Computed values

* monoclinic Hg₃Cd₂S₂Te₃ (space group Cm, #8): DFT-r2SCAN E_form -0.36 eV atom⁻¹
* orthorhombic Cu₄Ag₃Pt (space group Pmm2, #25): EAM (force field) (remark: without LO-TO splitting) highest Γ-point phonon frequency 218 1/cm
* TiS (space group P63/mmc): DFT-r2SCAN (remark: without LO-TO splitting) highest Γ-point phonon frequency 346 1/cm
* orthorhombic V₃GeO₈ (space group Immm, #71): DFT-r2SCAN lattice constant a 5.928 Å, lattice constant b 6.259 Å, unit cell dimension c 6.280 Å, ρ_calc 5.037 g/cm^3, mean nearest-neighbour (NN) spacing 1.885 Å
* B2 CsBr, biaxial ε∥ = -0.8%, (110) plane: DFT-PBEsol calculated band gap Eg 4.46 eV [lab value: unstrained CsBr (CsCl type, Pm-3m): band gap = 7.3 eV (mostly low-temperature values)]
* monoclinic SnAu₃Ag (space group C2/c, #15): DFT-HSE06 D(E) averaged from about 0.2 eV below to about 0.2 eV above EF 0.240 states/eV per atom
* tetragonal Pt₃Ni (space group P4/mmm, #123): DFT (LDA) (remark: not the ground state) D(E) averaged from about 0.2 eV below to about 0.2 eV above EF 1.837 states/eV per atom, mean magnitude of the group velocity on the Fermi surface 3.041 10⁵ m/s, spin polarization near the Fermi level -13.28 %, maximum spin magnetic moment on a single atom 0.431 μB
* PtTe2O8 (space group C2/m): r²SCAN+rVV10 (remark: doubtful: two programs disagree under rev-vdW-DF2) average volume per atom 14.2 Å3/atom
* cubic VHfBaSrO₆ (space group F4̄3m, #216), AFM, alternating (111) planes: DFT-PBEsol net magnetization 0.00 μB per atom
* tetragonal FeTa₅ (space group P4/mmm, #123): LAK net magnetization 0.09 μB per atom
* MgZnPb2P4O16 (space group C2/m): WC (remark: doubtful: it includes the strain energy of another functional's geometry) E_form -1.82 eV atom⁻¹
* tetragonal Ga₂Hf₃ (space group P4/mbm, #127), biaxial ε∥ = +3%, (001) plane: PET-OMAD-S (machine-learned potential) average volume per atom 18.9 Å3/atom
* triclinic InPS₃Se (space group P1, #1): DFT-HSE06 elastic Debye temperature θD 211.2 K
* triclinic C₇H₇ClO₄ (space group P1̄, #2), at 1 gigapascals: r²SCAN+D3(BJ) calculated band gap Eg 2.77 eV
* α-CF₄ (space group C2/c, #15), at 6 gigapascals: HSE06+D3 calculated band gap Eg 12.79 eV
* ZrSn2S4Se2 (space group C2/m): PET-MAD-S 1.6+D3(BJ) (machine-learned potential) average volume per atom 24.0 Å3/atom